Within hybrid DFT (HSE06), As3 Li5 Mg4 Si1 [P$\bar{4}$3m] is found to have a computed bandgap of 1.04 eV. F6 Na1 Rb2 Rh1 [Fm$\bar{3}$m] was studied in r2SCAN+rVV10, where its computed bandgap equals 2.62 eV. Ra2 Sb2 Zn1 [Ibam] was studied in hybrid DFT (HSE06), where its computed bandgap equals 1.02 eV. Within hybrid DFT (HSE06), Cs1 I1 [P$\bar{6}$m2] is found to have a computed bandgap of 4.59 eV. Measurements on Cs1 I1 (Pm-3m) find a band gap of 6.4 eV. Tc3Co3BP2 [P-62m] was studied in DFT (PBE), where its computed bandgap equals 0.00 eV. Bi1 Cl1 Se1 [Pnma] was studied in DFT (PBE), where its computed bandgap equals 1.64 eV. Within hybrid DFT (HSE06), B1 Be1 Li1 O3 [P$\bar{1}$] is found to have a computed bandgap of 8.16 eV. Within hybrid DFT (HSE06), rock-salt BaPo is found to have a computed bandgap of 2.11 eV.